| Compound | Space group | Case | Method | Remark | Result |
|---|---|---|---|---|---|
| tetragonal Al2PAs | P-4m2 | -1% biaxial strain in the (110) plane | HSE06 | - | calculated smallest direct gap 2.062 eV |
| tetragonal Mg2ZnN2 | I4/mmm | - | GGA-PBEsol | without LO-TO splitting | highest zone-center phonon frequency 722 cm-1 |
| Pt7Ga | Fm-3m | - | PET-OMat-S (machine-learned potential) | - | volume 15.5 Å³/atom |
| tetragonal SrCdAgSn2 | I-4m2 | - | PBEsol+D3(BJ) | - | formation energy -0.42 eV/atom |
| ScAl3N4 | Amm2 | - | GGA-PBEsol | without LO-TO splitting | highest zone-center phonon frequency 719 cm-1 |
| trigonal Si3GeSn2 | P3m1 | -2.25% biaxial strain in the (0001) plane, other dimensions held | GFN1-xTB (tight binding) | - | energy relative to the unstrained cell 13.29 meV/atom; mean in-plane stress, positive in tension -3.799 GPa |
| tetragonal FeRh3Al2 | P4/mmm | +1.5% uniaxial strain along [100] | LDA | - | calculated band gap 0.00 eV |
| TiSi | P4/mmm | - | r²SCAN | - | lowest optical phonon at the zone centre (negative if imaginary) 228.5 cm⁻¹ |